Na₁₂Sr₂Ca(CN₂)₉ (P3̄m1, no. 164), (112̄0) slab; DFT-r2SCAN (remark: may be polar); surface energy per unit area 0.77 J m-2